- corundum (Al₂O₃), interstitial Ru atom (Ruᵢ), charge -1, spin 1/2, about C1 symmetry, nucleus: Ru with 4 O at 2.01 to 2.52 Å and 3 Al at 2.19 to 2.28 Å, part of the defect and with the most spin: r2SCAN on HSE06 geometries (remark: not checked against measurements; this charge is never the stable one) quadrupole coupling eQVzz/h of ¹⁰¹Ru -148 MHz
- C (space group Fd-3m), Ru substitutional (Ru_C), charge +1, spin 1/2, about D2d symmetry, nucleus: Ru with 12 C at 1.82 to 2.58 Å, part of the defect and with the most spin: hybrid DFT (HSE06) (remark: not checked against measurements) quadrupole coupling eQVzz/h of ¹⁰¹Ru 202 MHz, field-gradient asymmetry η 0.00
- wurtzite GaN, Ru on the Ga site (Ru_Ga), charge 0, spin 1/2, about Cs symmetry, nucleus: Ru with 4 N at 2.00 to 2.04 Å, part of the defect and with the most spin: PBEsol on HSE06 geometries (remark: not checked against measurements) quadrupole coupling eQVzz/h of ¹⁰¹Ru -152 MHz